DFT results

low-density amorphous structure of InGaZnO₄ at 4.75 grams per cubic centimetre, Ga atom (bonded to 4 O; 3.40 Å from the defect) at interstitial H (charge -1; as H on metal; nearest metals Ga at 1.6 Å, In at 2.3 Å, Zn at 2.7 Å, Ga at 3.0 Å and Ga at 3.0 Å)
functional: DFT (r2SCAN)
remark: such values missed their lab check; a learned potential made the glass; usually not the lowest form at this charge; includes a lasting rearrangement of the glass
⁷¹Ga quadrupole coupling C_Q (eQV_zz/h): 25.2 MHz
quadrupolar asymmetry: 0.19

reaction S(OH)₂(g) + e⁻ → S(OH)⁺(g) + OH(g) + 2e⁻
functional: CCSD(T)//ωB97X-D3(BJ)
remark: not checked against measurements
thermochemical threshold at 0 K: 12.56 eV

pristine Ru(0001), reaction SiH3(NiPr2) → SiH2(NiPr2)* + H* (SiH3(NiPr2) = (diisopropylamino)silane) at a full inhibitor layer of aniline (bound by aniline → C6H6N* + ½ H2; 1.9 per nm²), less one molecule per cell,, 1.57 nm² supercell, gas pressure 10 Pa
functional: transition-state theory on rev-vdW-DF2//r2SCAN+rVV10
remark: not checked against measurements; an upper limit; with estimated vibrations
log10 of the reactive sticking coefficient at 250 °C: 0.0

C₂H₂/Cu(111)
functional: r2SCAN+rVV10//rev-vdW-DF2
remark: the same calculation in rev-vdW-DF2 missed its lab check on binding energies
adsorption free energy in the harmonic approximation at 200 °C and 10 Pa: -0.68 eV
adsorption free energy in the harmonic approximation at 300 °C and 10 Pa: -0.43 eV
adsorption free energy in the harmonic approximation at 400 °C and 10 Pa: -0.18 eV

BN (space group F-43m), C on N's site next to O on N's site, in its lowest form at each charge
functional: hybrid DFT (HSE06)
remark: not checked against measurements
defect relaxation volume for q = 0: 2.2 Å3
lower bound over defect orientations of the formation energy change per unit tensile biaxial strain in the (001) plane, defect charge 0: -89 meV/%
maximum dE_f/dε over defect orientations for biaxial tensile strain in the (001) plane, charge state 0: -82 meV/%
lowest slope of formation energy vs. tensile strain among defect orientations, uniaxial stress along [110], charge 0: -51 meV/%
strain sensitivity of the defect formation energy under [110] uniaxial tensile stress, signed maximum over orientations (q = 0): -37 meV/%

homogeneous gas reaction in which PtCl₂(CO) oxidatively adds NH₃ to afford PtH(NH₂)Cl₂(CO)
functional: r2SCAN-D4//ωB97X-D3(BJ)
remark: the same calculation in ωB97M-V missed its lab check on activation energies
Δ‡H at 298 K (singlet PES, referenced to separated reactants): 25.5 kJ/mol

asymmetric 22.6° grain boundary (13 -11 3)/(7 13 -9) (Σ13) in bcc Mo
functional: DFT (r2SCAN)
excess volume per unit interface area: 0.21 Å
nearest-neighbour Mo–Mo spacing (minimum): 2.45 Å

bare Si(100), with buckled dimers (p(2×2)), surface Si atom (bonded to 3 Si, and to C of the adsorbate; 0.3 Å below the adsorbate-free surface's top heavy atom) beside reacted BMe3 (split into C2H6B (on Si) and CH3 (on Si)), coverage 0.85 per nm²
functional: r2SCAN+rVV10
remark: other products may be lower
Si-Si bond length (min): 2.36 Å
longest Si–Si bond: 2.43 Å
r(Si_surf–C_ads): 1.89 Å